Simulation summary

We ran BEEF-vdW on Ru4SiGe (space group Pmn21) and found that its formation energy is -0.2 eV per atom. We ran SevenNet-l3i5 (machine-learned potential) on Zn4SiGe3As8 (space group C2, No. 5) and found that its formation energy is -0.1 eV per atom. We ran r2SCAN+SOC on Hf3C2Si (space group P63/mmc, No. 194) and found that its formation energy is -1.0 eV per atom. When Hg2Zn3Se4Te (space group R3m, No. 160) is calculated with MS-B86bl (remark: doubtful: it includes the strain energy of another functional's geometry), the formation energy is -0.4 eV per atom. We ran PET-OMat-S (machine-learned potential) on La4FeRuRh2Ge8 (space group Cm, No. 8) and found that its formation energy is -0.7 eV per atom. When SnPt3S2Se6 (space group Pm, No. 6) is calculated with PET-OMat-S (machine-learned potential) (remark: doubtful: it includes the strain energy of another functional's geometry), the formation energy is -0.4 eV per atom. When Mg2Hf2Pt4Sb3As (space group C2, No. 5) is calculated with mBEEF (remark: doubtful: it includes the strain energy of another functional's geometry), the formation energy is -1.0 eV per atom. We ran vdW-DF-cx on SnGe3STe3 (space group Pm, No. 6) (remark: doubtful: it includes the strain energy of another functional's geometry) and found that its formation energy is -0.2 eV per atom. We ran PET-MAD-S 1.6 (machine-learned potential) on Pt4Pd5Zn (space group Pmmm, No. 47) and found that its formation energy is -0.2 eV per atom. We ran HSE06 hybrid DFT on InGaSbBi (space group I212121, No. 24) (remark: doubtful: it includes the strain energy of another functional's geometry) and found that its formation energy is -0.1 eV per atom. When Li4Sn2S5O (space group Cm, No. 8) is calculated with GGA-PBEsol, the formation energy is -1.0 eV per atom. When Cu8Al3 (space group C2/m, No. 12) is calculated with r2SCAN meta-GGA, the formation energy is -0.2 eV per atom. When a nanosheet of SnAsSe3 (space group R3m, No. 160) (1 monolayer) is calculated with PET-OMat-S (machine-learned potential) (remark: doubtful: it includes the strain energy of another functional's geometry), the formation energy is -0.2 eV per atom. When ordered Ta5Ge2.5Si0.5 (space group I422, No. 97) is calculated with r2SCAN+rVV10, the formation energy is -0.5 eV per atom. We ran r2SCAN meta-GGA on MnRu5 (space group Amm2, No. 38) (remark: doubtful: it includes the strain energy of another functional's geometry) and found that its formation energy is 0.1 eV per atom. When SbH4Br (space group P4/nmm, No. 129) is calculated with vdW-DF3-opt2, the formation energy is 0.0 eV per atom. When Ag3Pd2Sn (space group C2) is calculated with TM, the formation energy is -0.2 eV per atom. We ran DFT-LDA on AlInGa6Te6S2 (space group Cm) (remark: doubtful: it includes the strain energy of another functional's geometry) and found that its formation energy is -0.4 eV per atom. When MgScCu2 (space group P63/mmc) is calculated with DFT-LDA (remark: doubtful: it includes the strain energy of another functional's geometry), the formation energy is -0.2 eV per atom. When SrPd2GaSi (space group P4/nmm, No. 129) is calculated with GGA-PBEsol, the formation energy is -0.8 eV per atom. When TaIr3 (space group R-3m, No. 166) is calculated with DFT-LDA (remark: doubtful: it includes the strain energy of another functional's geometry), the formation energy is -0.7 eV per atom. We ran PET-OMat-S (machine-learned potential) on MnP-type NiSi (space group Pnma) and found that its formation energy is -0.5 eV per atom. When it is measured, the formation enthalpy is -20.6 kcal/mol (298 K). When CdHg3SeS3 (space group R3m, No. 160) is calculated with PBEsol+D3(BJ) (remark: doubtful: it includes the strain energy of another functional's geometry), the formation energy is -0.4 eV per atom. When V3C2 (space group Cmcm, No. 63) is calculated with HSE06 hybrid DFT (remark: doubtful: it includes the strain energy of another functional's geometry), the formation energy is -0.7 eV per atom.